DFT results

GGA-PBEsol predicts that Sb3N5 (No. 63) (+1.2% uniaxial strain along [001]) has a longest center-to-vertex distance in the N coordination polyhedron of 2.267 Å and a mean transverse strain ε_trans of -0.311 %.
GGA-PBE predicts that YScIn2N4 (No. 69) (-1.5% uniaxial strain along [010]) has a longest center-to-vertex distance in the N coordination polyhedron of 2.440 Å and a mean transverse strain ε_trans of 0.441 %.
GGA-PBEsol predicts that TaMo5N6 (No. 12) (+2.4% uniaxial strain along [010]) has a longest center-to-vertex distance in the N coordination polyhedron of 2.211 Å and a mean transverse strain ε_trans of -0.632 %.
GGA-PBEsol gives TaNb3CN3 (No. 25) (-1% uniaxial strain along [001]) a longest center-to-vertex distance in the N coordination polyhedron of 2.260 Å and a mean transverse strain ε_trans of 0.234 %.
GGA-PBEsol gives ordered Sc0.75In0.25N (No. 65) (-2.4% biaxial strain in the (001) plane) a longest center-to-vertex distance in the N coordination polyhedron of 2.281 Å and an out-of-plane strain normal to (001) of 1.310 %.
GGA-PBEsol gives Ga3AlN2As2 (Cmm2) (-2% biaxial strain in the (001) plane) a longest center-to-vertex distance in the N coordination polyhedron of 2.049 Å and an out-of-plane strain normal to (001) of 2.294 %.
GGA-PBEsol predicts that ordered Ge0.5Si2.5N4 (No. 6) (+1.2% uniaxial strain along [001]) has a longest center-to-vertex distance in the N coordination polyhedron of 1.834 Å and a mean transverse strain ε_trans of -0.345 %.
r²SCAN predicts that ZrTa2NbN4 (No. 65) (at 4.5 GPa) has a longest center-to-vertex distance in the N coordination polyhedron of 2.225 Å and a change in cell volume of -1.362 %.